Computed values

When an O atom (neighbours Ga at 1.88 Å (which has 4 O), In at 2.04 Å (4 O), In at 2.18 Å (5 O); 2.31 Å from the defect) at an O vacancy holding one H (charge +1; as H on metal; the missing O was bonded to 3 In and 1 Ga; nearest metals In at 2.0 Å, In at 2.1 Å, Ga at 2.4 Å, In at 2.6 Å and In at 3.8 Å) in amorphous In-Ga oxide (In:Ga = 1:1) is calculated with LAK on r2SCAN geometries (remark: such values missed their lab check; a learned potential made the glass), the quadrupole coupling C_Q of ¹⁷O is 5.94 MHz and the field-gradient asymmetry η is 0.06.
We ran HSE06 on r2SCAN geometries on an O atom (bonded to 2 In, 1 Ga and 1 Zn; 3.69 Å from the defect) at an O vacancy (charge +2; the missing O was bonded to 1 In, 2 Ga and 1 Zn; nearest metals In at 2.1 Å, Zn at 2.3 Å, Ga at 2.4 Å, Ga at 2.4 Å and In at 2.8 Å) in amorphous indium gallium zinc oxide with an atomic ratio of In:Ga:Zn = 1:3:2 (remark: such values missed their lab check; a learned potential made the glass) and found that its quadrupole coupling C_Q of ¹⁷O is 3.12 MHz.
We ran r²SCAN on an O atom (bonded to 1 In and 3 Zn; 3.89 Å from the defect) at an O vacancy (charge 0; the missing O was bonded to 1 In, 1 Ga and 1 Zn; nearest metals Ga at 1.7 Å, Zn at 1.7 Å, In at 2.2 Å, In at 3.0 Å and Zn at 3.3 Å) in amorphous indium gallium zinc oxide with an atomic ratio of In:Ga:Zn = 2:1:3 (remark: such values missed their lab check; a learned potential made the glass) and found that its quadrupole coupling C_Q of ¹⁷O is -2.77 MHz and its field-gradient asymmetry η is 0.82.
We ran LAK on r2SCAN geometries on an O atom (bonded to 1 In and 2 Ga at 1.85 to 2.13 Å) in amorphous indium gallium zinc oxide with an atomic ratio of In:Ga:Zn = 1:2:1 (defect-free, quenched sample 7) (remark: such values missed their lab check; a learned potential made the glass) and found that its quadrupole coupling C_Q of ¹⁷O is 4.23 MHz.
When an O atom (bonded to 3 In and 1 Ga; 2.67 Å from the defect) at interstitial H (charge -1; as a hydroxyl; nearest metals In at 2.6 Å, In at 2.6 Å, In at 3.0 Å, In at 3.0 Å and Ga at 3.2 Å) in a-InGaO (In:Ga = 3:1) is calculated with HSE06 on r2SCAN geometries (remark: such values missed their lab check; a learned potential made the glass; it may ionize in a larger cell; metals trap two of the electrons, and in HSE06 such forms are almost never as stable as charge +1; includes a lasting rearrangement of the glass), the quadrupole coupling C_Q of ¹⁷O is 2.95 MHz.
When an O atom (bonded to 1 Ga and 2 Zn; 3.54 Å from the defect) at an O vacancy holding one H (charge -1; as H on metal; the missing O was bonded to 2 Ga and 1 Zn; nearest metals Ga at 1.7 Å, Ga at 2.0 Å, Zn at 2.2 Å, Ga at 3.6 Å and Ga at 3.6 Å) in a-GaZnO (Ga:Zn = 1:1) is calculated with HSE06 on r2SCAN geometries (remark: such values missed their lab check; a learned potential made the glass; metals trap two of the electrons), the quadrupole coupling C_Q of ¹⁷O is 4.92 MHz.
We ran LAK on r2SCAN geometries on an O atom (bonded to 2 In and 1 Ga at 1.86 to 2.20 Å) in amorphous indium gallium zinc oxide with an atomic ratio of In:Ga:Zn = 2:3:1 (defect-free, quenched sample 4) (remark: such values missed their lab check; a learned potential made the glass) and found that its quadrupole coupling C_Q of ¹⁷O is 4.70 MHz.
When an O atom (bonded to 1 Ga and 3 Zn at 1.82 to 2.40 Å) in a-GaZnO (Ga:Zn = 1:2) (defect-free, quenched sample 4) is calculated with LAK on r2SCAN geometries (remark: such values missed their lab check; a learned potential made the glass), the quadrupole coupling C_Q of ¹⁷O is 4.11 MHz.
When an O atom (bonded to 3 In and 1 Zn; 3.32 Å from the defect) at an O vacancy holding one H (charge -1; as H on metal; the missing O was bonded to 4 In; nearest metals In at 2.0 Å, In at 2.4 Å, Zn at 2.6 Å, In at 2.8 Å and In at 2.8 Å) in amorphous indium gallium zinc oxide with an atomic ratio of In:Ga:Zn = 10:1:1 is calculated with HSE06 on r2SCAN geometries (remark: such values missed their lab check; a learned potential made the glass; it may ionize in a larger cell; metals trap two of the electrons, and in HSE06 such forms are almost never as stable as charge +1; includes a lasting rearrangement of the glass), the quadrupole coupling C_Q of ¹⁷O is 0.96 MHz.
We ran r²SCAN on an O atom (bonded to 2 Ga and 2 Zn; to 2 Ga and 1 Zn without the defect; 2.85 Å from the defect) at interstitial H (charge -1; as H on metal; nearest metals Zn at 1.6 Å, Zn at 1.9 Å, Zn at 2.7 Å, Ga at 2.9 Å and Zn at 3.3 Å) in amorphous In-Ga-Zn oxide (In:Ga:Zn = 1:3:6) (remark: such values missed their lab check; a learned potential made the glass; usually not the lowest form at this charge; includes a lasting rearrangement of the glass; the sign means little, as η is near 1) and found that its quadrupole coupling C_Q of ¹⁷O is 2.81 MHz and its field-gradient asymmetry η is 0.99.
When an O atom (bonded to 1 In and 3 Zn at 2.00 to 2.31 Å) in a-InZnO (In:Zn = 1:3) (defect-free, quenched sample 6) is calculated with LAK on r2SCAN geometries (remark: such values missed their lab check; a learned potential made the glass), the quadrupole coupling C_Q of ¹⁷O is -2.68 MHz.
When an O atom (bonded to 1 In and 2 Ga; 3.23 Å from the defect) at an O vacancy (charge +2; the missing O was bonded to 1 In and 2 Ga; nearest metals Ga at 2.4 Å, Ga at 2.6 Å, In at 2.6 Å, In at 3.0 Å and Ga at 3.1 Å) in a-InGaO (In:Ga = 1:5) is calculated with LAK on r2SCAN geometries (remark: such values missed their lab check; a learned potential made the glass; includes a lasting rearrangement of the glass), the quadrupole coupling C_Q of ¹⁷O is 3.51 MHz.
When an O atom (bonded to 4 In; 3.92 Å from the defect) at an O vacancy holding two H (charge +2; as one H on metal and a hydroxyl; the missing O was bonded to 4 In; nearest metals In at 2.1 Å, In at 2.1 Å, In at 2.4 Å, In at 2.6 Å and In at 3.5 Å) in am-In₂O₃ is calculated with LAK on r2SCAN geometries (remark: such values missed their lab check; a learned potential made the glass), the quadrupole coupling C_Q of ¹⁷O is -1.60 MHz.
When an O atom (bonded to 4 In; 2.83 Å from the defect) at an O vacancy holding one H (charge +1; as H on metal; the missing O was bonded to 3 In; nearest metals In at 2.0 Å, In at 2.5 Å, In at 3.2 Å, In at 3.3 Å and Ga at 3.5 Å) in amorphous In-Ga-Zn oxide (In:Ga:Zn = 3:2:1) is calculated with HSE06 on r2SCAN geometries (remark: such values missed their lab check; a learned potential made the glass), the quadrupole coupling C_Q of ¹⁷O is -3.03 MHz.
When an O atom (bonded to 2 In and 1 Ga; 3.96 Å from the defect) at an O vacancy with one H 2.2 Å away (charge -1; as H on metal; the missing O was bonded to 2 Ga and 1 Zn; the metals nearest to the vacant site are Ga at 1.6 Å, Ga at 1.6 Å, Zn at 2.1 Å, Ga at 3.2 Å and Zn at 3.4 Å) in amorphous InGaZnO₄ cooled from the melt at 3 K/ps is calculated with HSE06 on r2SCAN geometries (remark: such values missed their lab check; a learned potential made the glass; metals trap two of the electrons, and in HSE06 such forms are almost never as stable as charge +1), the quadrupole coupling C_Q of ¹⁷O is 5.97 MHz.
When an O atom (bonded to 3 In and 1 Zn at 1.98 to 2.24 Å) in amorphous In-Ga-Zn oxide (In:Ga:Zn = 2:1:2) (defect-free, quenched sample 6) is calculated with r2SCAN with semicore states (remark: such values missed their lab check; a learned potential made the glass), the quadrupole coupling C_Q of ¹⁷O is 1.37 MHz.
When an O atom (bonded to 2 In and 1 Ga; 2.86 Å from the defect) at an O vacancy (charge +2; the missing O was bonded to 3 In; nearest metals In at 2.3 Å, In at 2.4 Å, In at 2.8 Å, In at 3.6 Å and In at 3.6 Å) in amorphous indium gallium zinc oxide with an atomic ratio of In:Ga:Zn = 4:1:1 is calculated with LAK on r2SCAN geometries (remark: such values missed their lab check; a learned potential made the glass; includes a lasting rearrangement of the glass), the quadrupole coupling C_Q of ¹⁷O is 5.30 MHz.
We ran LAK on r2SCAN geometries on an O atom (bonded to 3 In and 1 Zn at 1.92 to 2.48 Å) in a-InZnO (In:Zn = 1:2) (defect-free, quenched sample 5) (remark: such values missed their lab check; a learned potential made the glass) and found that its quadrupole coupling C_Q of ¹⁷O is -1.88 MHz.
We ran r2SCAN with semicore states on an O atom (bonded to 2 In, 1 Ga and 1 Zn at 1.86 to 2.53 Å) in amorphous indium gallium zinc oxide with an atomic ratio of In:Ga:Zn = 3:1:1 (defect-free, quenched sample 7) (remark: such values missed their lab check; a learned potential made the glass) and found that its quadrupole coupling C_Q of ¹⁷O is 2.23 MHz.
We ran LAK on r2SCAN geometries on an O atom (bonded to 4 Ga; 3.70 Å from the defect) at an O vacancy (charge +2; the missing O was bonded to 3 Ga; nearest metals Ga at 1.9 Å, Ga at 2.4 Å, Ga at 2.7 Å, Ga at 3.0 Å and Ga at 3.2 Å) in am-Ga₂O₃ (remark: such values missed their lab check; a learned potential made the glass) and found that its quadrupole coupling C_Q of ¹⁷O is -2.45 MHz.
We ran r²SCAN on an O atom (bonded to 1 In and 2 Ga; 3.98 Å from the defect) at interstitial H (charge +1; as a hydroxyl; nearest metals In at 2.6 Å, Ga at 2.6 Å, In at 2.7 Å, In at 2.8 Å and In at 3.5 Å) in a-InGaO (In:Ga = 2:1) (remark: such values missed their lab check; a learned potential made the glass) and found that its quadrupole coupling C_Q of ¹⁷O is 6.15 MHz and its field-gradient asymmetry η is 0.51.
We ran HSE06 on r2SCAN geometries on an O atom (bonded to 3 Ga; 3.49 Å from the defect) at an O vacancy (charge +2; the missing O was bonded to 3 Ga; nearest metals Ga at 2.4 Å, Ga at 2.7 Å, Ga at 2.9 Å, Ga at 3.3 Å and Ga at 3.5 Å) in amorphous In-Ga-Zn oxide (In:Ga:Zn = 1:4:1) (remark: such values missed their lab check; a learned potential made the glass) and found that its quadrupole coupling C_Q of ¹⁷O is 6.39 MHz.
We ran HSE06 on r2SCAN geometries on an O atom (bonded to 3 Ga; 3.09 Å from the defect) at interstitial H (charge -1; as a hydroxyl; nearest metals Ga at 2.4 Å, Ga at 2.5 Å, Ga at 2.9 Å, Ga at 3.0 Å and Ga at 3.2 Å) in a-GaZnO (Ga:Zn = 5:1) (remark: such values missed their lab check; a learned potential made the glass; metals trap two of the electrons; includes a lasting rearrangement of the glass) and found that its quadrupole coupling C_Q of ¹⁷O is 6.04 MHz.
We ran HSE06 on r2SCAN geometries on an O atom (bonded to 3 In and 1 Ga; 3.48 Å from the defect) at an O vacancy with one H 2.7 Å away (charge -1; as H on metal; the missing O was bonded to 1 In and 2 Ga; the metals nearest to the vacant site are Ga at 0.8 Å, In at 2.3 Å, Ga at 2.8 Å, Ga at 3.2 Å and Ga at 3.5 Å) in amorphous In-Ga oxide (In:Ga = 1:2) (remark: such values missed their lab check; a learned potential made the glass; metals trap two of the electrons, and in HSE06 such forms are almost never as stable as charge +1) and found that its quadrupole coupling C_Q of ¹⁷O is 2.23 MHz.